crystal; system; theory; remark; result
the reaction Al(N(CH3)2)3F* → Al(N(CH3)2)2F* + N(CH3)2* on Al/Ru-terminated RuAl(110); -; harmonic transition-state theory on optB88-vdW//rev-vdW-DF2; the same calculation in rev-vdW-DF2 missed its lab check on barriers; "log10(kf/s⁻¹) at 200 °C 9.2; log10(kf/s⁻¹) at 300 °C 9.8; log10(kf/s⁻¹) at 400 °C 10.2; log₁₀(k_−1/s⁻¹), reverse step, per site with θ = 1 for each reacting adsorbate, T = 300 °C 5.9"
reaction Ir(MeCp)(cod)* → Ir(MeCp)* + cod* on Ir(111) precovered with 3.7 NH per nm²; 1.61 nm² cell, cod: 1,5-cyclooctadiene; harmonic transition-state theory on rev-vdW-DF2; "this method missed its lab check on clean surfaces' barriers; the layer has a lower arrangement that the search missed; the layer rearranges into a higher form than its reference, and a lower one may exist; the search may have missed a lower arrangement of the layer; the path may rise further; only an estimate, as no saddle converged; may be too fast, as any rise to the separated fragments isn't counted"; "log10(kf/s⁻¹) at 200 °C -13.2; log10(kf/s⁻¹) at 300 °C -8.4; log10(kf/s⁻¹) at 400 °C -5.1; decadic logarithm of the reactive sticking coefficient at 300 °C in the absence of blocking by the layer -17.4"
decomposition of surface-bound CH3CH(CH3)OH to surface-bound CH3C(CH3)OH and H on Ru(0001) with 2.0 coadsorbed CH2CHCHCH2 per nm²; 1.02 nm² cell; harmonic transition-state theory on rev-vdW-DF2; "this method missed its lab check on clean surfaces' barriers; may be too fast, as any rise to the separated fragments isn't counted"; "log10(kf/s⁻¹) at 200 °C 3.9; log10(kf/s⁻¹) at 300 °C 5.3; log10(kf/s⁻¹) at 400 °C 6.4"
the reaction Si(CH3)2(OC(CH3)(CHC(CH3)(O)))* → Si(CH3)(OC(CH3)(CHC(CH3)(O)))* + CH3* on Pt(111); -; harmonic transition-state theory on RPBE//rev-vdW-DF2; -; "log10(kf/s⁻¹) at 200 °C 6.5; log10(kf/s⁻¹) at 300 °C 7.5; log10(kf/s⁻¹) at 400 °C 8.2; log₁₀(k_−1/s⁻¹), reverse step, per site with θ = 1 for each reacting adsorbate, T = 300 °C 2.2"
the reaction Ni(CH2CHCH2)(Cp)* → Ni(cyclo[CCHCHCHCH])(CH2CHCH2)* + H* on Si-terminated NiSi2(111) precovered with 5.2 CH3 per nm²; 1.15 nm² cell; harmonic transition-state theory on RPBE//rev-vdW-DF2; "only an estimate, as no saddle converged; may be too fast, as any rise to the separated fragments isn't counted; the reactant is unbound in this method, so this means little"; "log10(kf/s⁻¹) at 200 °C 4.9; log10(kf/s⁻¹) at 300 °C 6.4; log10(kf/s⁻¹) at 400 °C 7.5"
the reaction SiH3CH3* → CH3* + SiH3* on Si-terminated PtSi(011) (axes b < a < c) precovered with 15.8 Si per nm²; 1.58 nm² cell; harmonic transition-state theory on rev-vdW-DF2; "this method missed its lab check on clean surfaces' barriers; the search may have missed a lower arrangement of the layer"; "log10(kf/s⁻¹) at 200 °C -7.1; log10(kf/s⁻¹) at 300 °C -3.8; log10(kf/s⁻¹) at 400 °C -1.5; base-10 logarithm of the reactive sticking coefficient at 300 °C -15.9"
reaction of adsorbed H2O with adsorbed I to give adsorbed HI and adsorbed OH on Mo(110) pre-covered with 6.2 I atoms per nm²; 1.12 nm² cell; harmonic transition-state theory on rev-vdW-DF2; "this method missed its lab check on clean surfaces' barriers; the path may rise further; only an estimate, as no saddle converged"; "base-10 logarithm of the per-site forward rate constant in s⁻¹ at 200 °C and unit coverages 0.7; base-10 logarithm of the per-site forward rate constant in s⁻¹ at 300 °C and unit coverages 2.6; base-10 logarithm of the per-site forward rate constant in s⁻¹ at 400 °C and unit coverages 3.9; log₁₀(k_−1/s⁻¹), reverse step, per site with θ = 1 for each reacting adsorbate, T = 300 °C 10.6"
Al(CH3)3* → Al(CH3)2* + CH3* over Al3Sc(111) terminated by Al and Sc, Br precoverage 7.7 nm⁻²; 1.16 nm² cell; harmonic transition-state theory on rev-vdW-DF2; "this method missed its lab check on clean surfaces' barriers; may be too fast, as any rise to the separated fragments isn't counted"; "log10(kf/s⁻¹) at 200 °C -8.7; log10(kf/s⁻¹) at 300 °C -5.5; log10(kf/s⁻¹) at 400 °C -3.3; decadic logarithm of the reactive sticking coefficient at 300 °C in the absence of blocking by the layer -18.0"
HCl* dissociation to Cl* + H* on Si-terminated CoSi2(111) at a preadsorbed N density of 5.4 nm⁻²; 1.12 nm² cell; harmonic transition-state theory on rev-vdW-DF2; "this method missed its lab check on clean surfaces' barriers; the surface itself rearranges; the layer rearranges into a lower form than its reference; an adsorbed state may be short-lived; only a state on top of the layer, and a chemisorbed one may have been missed; counts from the reactant's rearranged layer; may include a further rebuilding of the surface; the layer is metastable"; "log10(kf/s⁻¹) at 200 °C 11.1; log10(kf/s⁻¹) at 300 °C 11.2; log10(kf/s⁻¹) at 400 °C 11.4"
reaction Al(CH3)2Cl* → Al(CH3)Cl* + CH3* on Al-terminated Al3Ta(110) precovered with 8.6 CH3 per nm²; 1.4 nm² cell; harmonic transition-state theory on r2SCAN+rVV10//rev-vdW-DF2; "the same calculation in rev-vdW-DF2 missed its lab check on clean surfaces' barriers; the layer has a lower arrangement that the search missed; the layer rearranges into a higher form than its reference, and a lower one may exist; may be too fast, as any rise to the separated fragments isn't counted"; "log10(kf/s⁻¹) at 200 °C -20.4; log10(kf/s⁻¹) at 300 °C -15.2; log10(kf/s⁻¹) at 400 °C -11.5; decadic logarithm of the reactive sticking coefficient at 300 °C in the absence of blocking by the layer -27.4"
H2O* → OH* + H* on Si-terminated HfSi(210) (b < c < a); -; harmonic transition-state theory on r2SCAN+rVV10//rev-vdW-DF2; the same calculation in rev-vdW-DF2 missed its lab check on barriers; "log10(kf/s⁻¹) at 200 °C 7.6; log10(kf/s⁻¹) at 300 °C 8.4; log10(kf/s⁻¹) at 400 °C 9.0; log₁₀(k_−1/s⁻¹), reverse step, per site with θ = 1 for each reacting adsorbate, T = 300 °C 3.0; base-10 logarithm of the reactive sticking coefficient at 300 °C 0.0"
decomposition of adsorbed CH3 to adsorbed CH2 and adsorbed H on silicon-terminated NbSi2(10-12) with 11.7 preadsorbed silicon atoms per square nanometer; 1.53 nm² cell; harmonic transition-state theory on optB88-vdW//rev-vdW-DF2; "the same calculation in rev-vdW-DF2 missed its lab check on clean surfaces' barriers; the layer has a lower arrangement that the search missed"; "log10(kf/s⁻¹) at 200 °C -4.0; log10(kf/s⁻¹) at 300 °C -1.0; log10(kf/s⁻¹) at 400 °C 1.1; log₁₀(k_−1/s⁻¹), reverse step, per site with θ = 1 for each reacting adsorbate, T = 300 °C -1.7"